Computed values

RPBE on r²SCAN geometries gives Sn migration by the interstitial mechanism in ZrN (Fm-3m) (remark: not checked against measurements) a migration barrier in all three dimensions of 2.75 eV, a highest saddle-point energy along the Sn diffusion path relative to bulk Sn of 14.57 eV, an energy of the true interstitial relative to the lowest-energy configuration, in which it occupies a host site of 2.40 eV and an activation energy for migration as a true interstitial, with no stop on a host atom's site of 0.36 eV.
PBEsol on r²SCAN geometries gives migration of the gold interstitial in Ti5Si3 (P63/mcm) (remark: not checked against measurements) a migration barrier E_m (∥ [001]) of 0.62 eV, an upper bound on the 3D migration barrier of 3.64 eV, a highest saddle-point energy along the Au diffusion path relative to bulk Au of 1.76 eV, an energy of the true interstitial relative to the lowest-energy configuration, in which it occupies a host site of 0.48 eV and an activation energy for migration as a true interstitial, with no stop on a host atom's site of 0.15 eV.
RPBE on r²SCAN geometries predicts that manganese diffusion by exchange with a vacancy in WC (P-6m2) (substitutional on the C site, paired with V_C) (remark: not checked against measurements; activation energies built on it missed their lab check) has a migration barrier within the (001) plane of 3.17 eV and an upper bound on the 3D migration barrier of 4.81 eV.
PBEsol on r²SCAN geometries predicts that Ni migration by the interstitial mechanism in TaSi2 (P6222) (remark: not checked against measurements) has a migration barrier E_m (∥ [100]) of 2.31 eV, a migration barrier in all three dimensions of 2.56 eV and a highest saddle-point energy along the Ni diffusion path relative to bulk Ni of 3.41 eV.
RPBE on r²SCAN geometries predicts that Ag migration by the vacancy mechanism in TiAl3 (I4/mmm) (on Al's site, paired with a vacancy of Al) (remark: not checked against measurements; activation energies built on it missed their lab check) has a migration barrier within the (001) plane of 1.05 eV, an upper bound on the 3D migration barrier of 1.62 eV and a highest saddle-point energy for solute jumps, relative to the most stable solute–vacancy pair of 1.05 eV.
RPBE predicts that the Hf adatom on Si-terminated C49 HfSi2(021) (ideal cut) (remark: the same calculation in r2SCAN missed its lab check on pure metals' adatoms; a lower path may exist; another, rearranged cut of this plane is lower; this ideal face wouldn't be stable in equilibrium) has a migration energy E_m for motion along [100] of 1.34 eV, a sum of formation and migration energies for diffusion along [100], stoichiometric composition at 300 °C of 3.18 eV, a migration barrier across [100] of 1.82 eV and an E_a of diffusion ⊥ [100], formation energy included, stoichiometric crystal at 300 °C of 3.66 eV.
PBEsol on r²SCAN geometries gives migration of the aluminum interstitial in VN (P-6m2) (remark: not checked against measurements) a migration barrier in all three dimensions of 2.51 eV and a highest saddle-point energy along the Al diffusion path relative to bulk Al of 11.17 eV.
DFT-r2SCAN gives zinc diffusion by exchange with a vacancy in ScAl3 (Pm-3m) (substitutional on the Al site, paired with V_Al) (remark: not checked against measurements; activation energies built on it missed their lab check) a migration barrier in all three dimensions of 1.07 eV and a highest saddle-point energy for solute jumps, relative to the most stable solute–vacancy pair of 0.88 eV.